Calculated properties

Crystal  Space group  System  Method  Remark  Highest phonon wavenumber at q = 0 (without LO–TO splitting) [cm-1]
La2FeAlO6  #123  -  PET-OMat-S (machine-learned potential)  without LO-TO splitting  680
L10 CoPt  #123  -  EAM (force field)  without LO-TO splitting  245
WC-type chromium monocarbide  -  -2% equibiaxial strain in (0001)  DFT-PBEsol  without LO-TO splitting  644
In2AlAsSb2  #156  -  DFT-PBEsol  without LO-TO splitting  312